Calculated properties

HSE06 predicts that the CaTi₂WO₈ (110) surface [C2/m] (14.1 Å thick) has a specific surface energy of 0.9 J m-2.
r2SCAN+D3(BJ) predicts that the VTaO₄ (001) surface [P2₁/c] (5.0 Å thick) has an ionization potential of 4.9 eV.
HSE06 predicts that the (110) surface of Hf2TaAu [P4/mmm] (4.7 Å film) has a calculated E_gap of 0.0 eV.
r²SCAN predicts that the Ir_Co defect (site 5 of 7) in Co₇Pd₄Ni₅ [Pmm2] (7.14% Ir substitution) has a density of states N(E) averaged over approximately EF ± 0.4 eV of 0.996 states/eV per atom, a DOS spin polarization near EF of -71.26 %, a total spin moment per cell of 36.74 Bohr magnetons and a highest spin moment of any atom of 2.139 Bohr magnetons.
PBEsol gives the Mg₃ZnAl (110) surface [C2/m] (8.3 Å thick) a density of states N(E) averaged over approximately EF ± 0.2 eV of 0.471 states/eV per atom.
PET-MAD-S 1.6 (machine-learned potential) gives the SrGaSiH (112̄0) surface [P3m1] (4.2 Å thick) a specific surface energy of 0.9 J m-2.
BEEF-vdW gives the HfZrBiSb (112̄0) surface [P3̄m1] (10.3 Å thick) a work function of 4.1 eV.
r²SCAN predicts that LaYTa2O8 [C2] has a formation energy per atom of -3.6 eV per atom.
TM predicts that a neutral Pt vacancy (site 2 of 3) in Pt5Sn [Cmmm] (36-atom cell, Sn-rich) (remark: doubtful: it includes the strain energy of another functional's geometry) has an E_f of 1.1 eV.
LDA predicts that a neutral Si-on-Ge antisite in Co2Ni2GeSi3 [Pm] (32-atom cell) has a density of states N(E) averaged over approximately EF ± 0.4 eV of 0.363 states/eV per atom.
r2SCAN+SOC gives Y₃Ru₃Ga₈ [C2/m] a density of states N(E) averaged over approximately EF ± 0.4 eV of 0.491 states/eV per atom.
MACE-MPA-0 (machine-learned potential) gives the Fe_Cu defect in SrCu₄Sn [F4̄3m] (1 out of 16) a substitution energy of 0.9 eV.